Simulation summary

Calculations on a (11-20) slab of rhombohedral La2PdPt in #166 (6.3 Å slab) with DFT (r2SCAN) yield a γ_surf of 1.07 J/m2.
With BEEF-vdW, we obtain for the (010) surface of PbSn5Se6 in C2/m (19.0 Å film) (remark: doubtful: it includes the strain energy of another functional's geometry) a γ_surf of 0.32 J/m2.
Calculations on a (010) slab of orthorhombic Al6CuRu3 in #38 (6.5 Å slab) with hybrid DFT (HSE06) (remark: doubtful: it includes the strain energy of another functional's geometry) yield a γ_surf of 1.79 J/m2.
With WC, we obtain for the (100) surface of Ni7GaP2 in I4/mmm (7.2 Å film) (remark: doubtful: it includes the strain energy of another functional's geometry) a γ_surf of 2.17 J/m2.
With DFT (PBEsol), we obtain for a (110) slab of cubic MgRhZnZr in #216 (4.5 Å slab) a γ_surf of 1.51 J/m2.
With optPBE-vdW, we obtain for a (11-20) slab of rhombohedral La2Rh in #166 (8.5 Å slab) (remark: doubtful: it includes the strain energy of another functional's geometry) a γ_surf of 0.98 J/m2.
Calculations on a (110) slab of tetragonal GeP (5.0 Å slab) with DFT (PBEsol) yield a γ_surf of 0.55 J/m2.
Calculations on the (10-10) surface of MgScGa in P-62m (6.0 Å film) with MACE-MPA-0 (machine-learned potential) yield a γ_surf of 1.26 J/m2.
With rev-vdW-DF2, we obtain for a (010) slab of orthorhombic ordered Ta0.5Nb0.5Mo in #35 (9.2 Å slab) (remark: doubtful: it includes the strain energy of another functional's geometry) a γ_surf of 2.78 J/m2.
Calculations on a (001) slab of orthorhombic AuSbSn in #61 (6.6 Å slab) with DFT (r2SCAN) yield a γ_surf of 0.33 J/m2.
With SevenNet-l3i5 (machine-learned potential), we obtain for the (11-20) surface of Sc2SeS in P63/mmc (7.3 Å film) a γ_surf of 0.83 J/m2.
With vdW-DF2, we obtain for a (010) slab of orthorhombic ordered Cd0.6Hg0.4S0.8Te0.2 in #44 (8.5 Å slab) (remark: doubtful: it includes the strain energy of another functional's geometry) a γ_surf of 0.30 J/m2.
With optB86b-vdW, we obtain for a (101) slab of tetragonal AgBiF4 in #123 (13.0 Å slab) (remark: doubtful: it includes the strain energy of another functional's geometry) a γ_surf of 0.44 J/m2.
Calculations on a (001) slab of cubic BaNiSb in #198 (6.8 Å slab) with DFT (r2SCAN) yield a γ_surf of 0.62 J/m2.
Calculations on a (110) slab of cubic Cr3W in #225 (6.2 Å slab) with PET-OMat-S (machine-learned potential) yield a γ_surf of 3.20 J/m2.
With DFT (PBEsol), we obtain for a (10-10) slab of hexagonal GeNi2Y in #194 (7.0 Å slab) a γ_surf of 2.02 J/m2.